Calculated properties

Calculations on the reaction I* + H* → HI(g) (recombinative desorption) at two bonded surface atoms (Ge-I and Ge-H) on otherwise H-covered Ge(110) (1.36 nm² cell) with HSE06-D3(BJ)//r²SCAN+rVV10 (remark: r2SCAN+rVV10 missed its lab check on barriers) yield a forward reaction barrier, Ea,fwd of 2.02 eV, a reverse barrier from the adsorbed products of 0.02 eV and an effective energy barrier including the desorption step (largest climb from any state to any later state) of 2.52 eV.
Calculations on the etch step H2O2(g) → H2O (near the surface, with no covalent bond to it) + O (on the site's neighbour Si and a further Si), with the surface's Si-Si parted (the first reaction of H2O2 near the Si-Si back bond of (*Si)2(*SiH)SiH; biaxially strained by +2%) on silicon (100) surface in the 2×1 reconstruction with one hydrogen atom at each end of every dimer (1.23 nm² slab model) with r²SCAN+rVV10 (remark: this method missed its lab check on barriers; another bond may react more easily) yield an E_act (adsorbed reactants → TS) of 0.67 eV, a TS energy relative to isolated reactants of 0.36 eV, a reverse activation barrier of 5.50 eV and a ΔE‡_overall (maximum of Ej − Ei with state j after state i) of 0.67 eV.
With HSE06-D3(BJ)//r²SCAN+rVV10, we obtain for the etch step (*NH)SiF(CH3)2 + HF(g) + H2O(g) → *NH2 + H2O(g) + SiF2(CH3)2(g) (HF breaking the last Si-N back bond, with H2O as the proton's relay) on α-cristobalite SiO2(101) at a single-silanol coverage of 4.9 groups/nm² (1.63 nm² slab model) (remark: r2SCAN+rVV10 missed its lab check on barriers; a higher saddle may lie on the way) an E_act (adsorbed reactants → TS) of 0.84 eV, a TS energy relative to isolated reactants of -0.49 eV, a reverse barrier from the adsorbed products of 0.90 eV and an overall Ea (max. rise from any state to a later one, incl. desorption) of 0.95 eV.
Calculations on the ligand transfer F* + SiCl4 → Cl* + SiFCl3, which hands Cl to a top Al atom (originally bonded to 3 O and 3 F; already with 2 Cl in place of as many F) on fluorinated α-Al2O3(0001), with 15.3 F per nm² (1.37 nm² cell) with RPBE//r²SCAN+rVV10 (remark: r2SCAN+rVV10 missed its lab check on barriers; a higher saddle may lie on the way; a lower path may exist; a surface atom is also pulled from its site) yield an E(TS) − E(adsorbed state) of 2.03 eV, a transition state energy with respect to the separated reactants of 2.23 eV, a reverse barrier from the adsorbed products of 0.91 eV and an overall activation barrier including product desorption (maximum energy increase from any state to a subsequent one) of 2.23 eV.
With r²SCAN+rVV10, we obtain for the etch step (*N)2(*NH)Si(OCH3) + HF(g) → (*N)2SiF(OCH3)···*NH2 (HF adding across the Si-N back bond (to *NH)) on β-Si3N4(0001) surface with 6.0 NH2 groups and 6.0 NH groups per nm² (1.50 nm² slab model) (remark: this method missed its lab check on barriers) an E_act (adsorbed reactants → TS) of 1.45 eV.